DFT results

Crystal; Symmetry; Functional; Formation energy from the elements [eV/atom]
monoclinic RbNaAg2Se2Te4; #5; r2SCAN; -0.38
hexagonal WRh3; #194; MACE-MPA-0 (machine-learned potential); -0.27